Calculated properties

formula, space group, case, functional, remark, formation energy [eV/atom]
ordered Hg0.4Zn0.6Se0.4S0.2Te0.4, "P1, No. 1", P1 order with 59% unlike pairs, SevenNet-l3i5 (machine-learned potential), -, -0.42
TaPt2Ni, "Pmmn, No. 59", -, HSE06, -, -0.77
SrBiFeZrO6, "R3, No. 146", -, GGA-PBEsol, not the ground state, -2.27
Ti6TlInN2, P4/mmm, -, WC, doubtful: it includes the strain energy of another functional's geometry, -1.03
Rh2Mg2Sn, P-3m1, -, HSE06, -, -0.58
Sr3Ge2O7, "I4/mmm, No. 139", -, r²SCAN, -, -2.62
ZrVSe4, P2/m, -, r2SCAN+rVV10, -, -1.16
Zr2ScRu3, "Immm, No. 71", -, OFR2, doubtful: it includes the strain energy of another functional's geometry, -0.41
Sr2SiS4, "Ama2, No. 40", -, SevenNet-0 (machine-learned potential), -, -1.57
Pd3Sn7, "Im-3m, No. 229", -, GGA-PBEsol, -, -0.33
HfCo4Al5, P4/mmm, -, MACE-MPA-0 (machine-learned potential), -, -0.55
Hf4Ir3Au, Pm, -, SevenNet-l3i5 (machine-learned potential), -, -0.83
Ga2SiSe, "Aem2, No. 39", -, r²SCAN, -, -0.28
Zr3S5Se, P3m1, -, LDA, doubtful: it includes the strain energy of another functional's geometry, -1.55
Ta5WCo6, "Immm, No. 71", -, r²SCAN, "doubtful: a missing or small moment may come from starting with too little spin, or none", -0.03
SrPtAs2, "Cmcm, No. 63", -, GGA-PBEsol, -, -0.84
TiNbNiAl5, P2, -, PET-OMat-S (machine-learned potential), -, -0.35
MgHfPd2, Fm-3m, -, r2SCAN-L, -, -0.66
ScPd4ZnGa2, "Immm, No. 71", -, r2SCAN-L, doubtful: it includes the strain energy of another functional's geometry, -0.65
Au2CuAlTe4, "P1, No. 1", -, PET-OMat-S (machine-learned potential), -, -0.18
UCo2Ni2In, P-4m2, -, SevenNet-0 (machine-learned potential), -, -0.17
Sc4AsSb2Bi, "P2/m, No. 10", -, r²SCAN, -, -1.15
Au2AgSn6, "C2/m, No. 12", -, GGA-PBEsol, -, -0.10
Ba2AgCd4Al3, "P-4m2, No. 115", -, HSE06, -, -0.22
CsK2Cr3Te6, "C2/m, No. 12", spins ferromagnetic, optPBE-vdW, doubtful: it includes the strain energy of another functional's geometry, -0.57
NbAlN, P4/nmm, -, RPA@r2SCAN, -, -0.58
CaZn2Ga, R-3m, -, TM, -, -0.19
PbZnSeTe, "P2/m, No. 10", -, PET-MAD-S 1.6 (machine-learned potential), -, -0.44
OsSnPb, "Ima2, No. 46", -, r²SCAN, doubtful: it includes the strain energy of another functional's geometry, 0.40
ordered Zn0.4Cd0.6Se0.6Te0.4, "R3m, No. 160", -, WC, doubtful: it includes the strain energy of another functional's geometry, -0.44
Sr6AsP2At3, "C2/m, No. 12", C2/m order with 33% unlike pairs, optPBE-vdW, doubtful: it includes the strain energy of another functional's geometry, -1.53
Ga2Al4Sb5P, "P3m1, No. 156", -, LDA, -, -0.16